Within B2GP-PLYP-D3(BJ)//ωB97X-D3(BJ), the gas-phase ion-pair formation e⁻ + AlMe2Cl → AlMeCl⁺ + CH3⁻ + e⁻ (remark: not checked against measurements) is found to have a thermochemical reaction threshold ΔE(0 K) of 10.42 eV. interstitial Cu at the Σ13 (510)[001] symmetric tilt grain boundary in diamond-cubic Si (charge 0, one solute atom per 1.51 nm²) was studied in DFT (PBEsol) (remark: not checked against measurements; a carrier is delocalized, so it depends on the cell's size), where its impurity segregation energy at the preferred site with respect to an interstitial position in bulk Si (negative = exothermic) equals -0.41 eV.